Crystal & Case & Method & Remark & Result \\
\hline
amorphous HfO2 with 6.7 OH per nm² & reaction Hf(NEtMe)4 → HfC12H32N4(H)* (in which the surface's O-H bond parts, with what it took from the surface in brackets; Hf(NEtMe)4 = tetrakis(ethylmethylamido)hafnium) at a full inhibitor layer of trimethoxy(propyl)silane (bound by Si(nPr)(OMe)3 + H* → SiC5H13O2* + CH4O; 2.5 per nm²), less one molecule per cell,, 1.19 nm² cell, gas at 10 Pa & transition-state theory on HSE06-D3(BJ)//r2SCAN+rVV10 & not checked against measurements; one patch of a glass that a learned potential made; with estimated vibrations & log10 of the reverse rate constant in s⁻¹ at 250 °C 11.7 \\
bare TiN(100) slab & reaction [C4H9S]* + LaCp3 → C5H5* + [C4H9S]La(C5H5)2 (LaCp3 = tris(cyclopentadienyl)lanthanum) at a full inhibitor layer of butanethiol (bound by BuSH → C4H9S* + ½ H2; 5.6 per nm²), 1.78 nm² cell, gas at 10 Pa & transition-state theory on r2SCAN+rVV10 & not checked against measurements; an inhibitor lifts off the surface, over an unknown barrier; from a constrained structure, not a true saddle; the reference layer relaxed to a lower form; with estimated vibrations & Arrhenius parameter E$_a$ for the rate constant from the adsorbed state at 250 °C 4.53 eV; log10 of the frequency factor for reaction of the adsorbed molecule in s⁻¹ at 250 °C 12.7; log10 k$_{fwd}$ (k$_{fwd}$ in s⁻¹, adsorbed reactant) at 250 °C -30.9; log10 of the reaction probability per surface collision at 250 °C -42.6 \\